HSE06 hybrid DFT run on UAc₃O₇ [Cmcm, orthorhombic] finished: E_f = -3.64 eV per atom
r2SCAN meta-GGA run on TiHfSb [Pnma, orthorhombic], (210)-oriented surface finished: surface energy = 1.31 J m⁻²
r2SCAN+rVV10 run on SrPt2As2 [P21/c] finished: mass per unit volume = 10.56 g/cm^3, energy relative to the most stable decomposition products = 55 meV per atom, energy of cohesion = 4.91 eV per atom, density of states at the Fermi level = 0.56 per eV per atom
r2SCAN+rVV10 run on AlAcO₃ [Pm-3m, cubic] finished: mass per unit volume = 8.77 g/cm^3, energy relative to the most stable decomposition products = -145 meV per atom, energy of cohesion = 6.91 eV per atom
r2SCAN meta-GGA run on Zn₃Rb₂O₄ [C2/c, monoclinic] finished: E_f = -1.56 eV per atom
the study of adsorption in HSE06+D4 (starting from r2SCAN's structures) run on Hf₃NaN₄ [Cmmm, orthorhombic], (021)-oriented surface finished: ΔE_H* (HSE06+D4) = -0.31 eV, ΔE_S* (HSE06+D4) = -1.34 eV, hydrogen adsorption energy minus sulfur adsorption energy using HSE06 with the D4 dispersion correction = 1.03 eV
r2SCAN meta-GGA run on Hf₃Si [P4₂/n, tetragonal], (111)-oriented surface finished: work function φ = 3.95 eV
HSE06 hybrid DFT run on AgTl₇S₈O₂₄F₈ [Cm, monoclinic] finished: theoretical bandgap energy = 5.99 eV
r2SCAN meta-GGA run on ZrRuSb [F-43m] finished: mass per unit volume = 8.28 g/cm^3, energy relative to the most stable decomposition products = 60 meV per atom, energy of cohesion = 5.49 eV per atom, density of states at the Fermi level = 1.32 per eV per atom
r2SCANh run on Zn3WN4 [Pmn21] finished: cell volume per atom = 12.2 Å³ per atom
G₀W₀@r2SCAN (with r2SCAN's spin-orbit coupling added) run on Zn₄CaTe₅ [P3m1, trigonal] finished: theoretical E_g^dir (G0W0+SOC) = 2.03 eV, lowest direct bandgap relative to the fundamental bandgap (one-shot GW with spin-orbit interaction) = 0.00 eV
r2SCAN meta-GGA run on Ag₂GeS₃ [Cmc2₁, orthorhombic] finished: electronic part of the relative permittivity (ε_el) = 7.20, lowest Γ-point optical vibrational wavenumber = 26 1/cm, highest zone-centre phonon wavenumber with the longitudinal-optical (LO) correction = 438 1/cm
G0W0 with spin-orbit coupling run on tetragonal GeS2 [I-42d] finished: theoretical bandgap energy = 4.05 eV [measured: GeS2 (amorphous): optical gap = 3.07 eV (298 K, Tauc gap)]
r2SCAN+rVV10 run on Ag(AsF6)F [Pnma] finished: E_f = -1.99 eV per atom
r2SCAN+rVV10 run on Bi₂Ge₃Te₆ [R3m, rhombohedral] finished: compression modulus = 32 GPa
HSE06 hybrid DFT run on CuGeAsS [R3m, rhombohedral] finished: theoretical minimum direct band gap = 0.34 eV, mass per unit volume = 4.97 g/cm^3, energy relative to the most stable decomposition products = -32 meV per atom